Calculated properties

We ran PBE on As₃C₂Zr₅ (R3̄m) and found that its D(E) averaged from about 0.2 eV below to about 0.2 eV above EF is 0.334 states/eV per atom. When B2 AlCo is calculated with PBE, the D(E) averaged from about 0.2 eV below to about 0.2 eV above EF is 0.429 states/eV per atom. When WC-type TaC (P-6m2) is calculated with optB88-vdW, the D(E) averaged from about 0.2 eV below to about 0.2 eV above EF is 0.831 states/eV per atom and the ⟨vF⟩ is 3.671 10⁵ m/s. We ran LDA on GeS₂Zn (P4mm) and found that its D(E) averaged from about 0.2 eV below to about 0.2 eV above EF is 0.183 states/eV per atom and its ⟨vF⟩ is 5.141 10⁵ m/s. When Ir₂Si (P6₃/mmc) (under 20 GPa pressure) is calculated with r²SCAN, the D(E) averaged from about 0.2 eV below to about 0.2 eV above EF is 0.421 states/eV per atom. When GeHg₂ (I4₁/amd) is calculated with PBEsol, the D(E) averaged from about 0.2 eV below to about 0.2 eV above EF is 0.450 states/eV per atom. We ran PBE on Cd₂ClP (R3̄m) (keeping the Cd₂AsCl lattice) and found that its D(E) averaged from about 0.2 eV below to about 0.2 eV above EF is 0.169 states/eV per atom and its ⟨vF⟩ is 4.541 10⁵ m/s. We ran PBEsol on marcasite FeTe₂ (Pnnm) (+2% axial strain in the [010] direction) and found that its D(E) averaged from about 0.2 eV below to about 0.2 eV above EF is 0.119 states/eV per atom, its E_strain is 5.691 meV/atom and its axial stress under uniaxial loading (tensile positive) is 4.502 GPa. We ran PBE on delta-AuSn (biaxial ε∥ = -1.5%, (112̄0) plane) and found that its D(E) averaged from about 0.2 eV below to about 0.2 eV above EF is 0.328 states/eV per atom and its ⟨vF⟩ is 11.37 10⁵ m/s. When BaCaSb₄ (Pm) (biaxial ε∥ = +0.8%, (001) plane) is calculated with PBE (remark: doubtful), the D(E) averaged from about 0.2 eV below to about 0.2 eV above EF is 0.233 states/eV per atom. When AlFeNi₂ (P4/mmm) (+1.5% axial strain in the [001] direction) is calculated with revPBE, the D(E) averaged from about 0.2 eV below to about 0.2 eV above EF is 0.757 states/eV per atom, the ⟨vF⟩ is 3.252 10⁵ m/s, the spin polarisation of the electronic states near the Fermi level is -51.69 % and the largest single-site spin moment (m_max) is 2.797 μ_B. When Ni3Cu3Si2 (Pmm2) is calculated with r²SCAN+rVV10, the D(E) averaged from about 0.2 eV below to about 0.2 eV above EF is 0.475 states/eV per atom.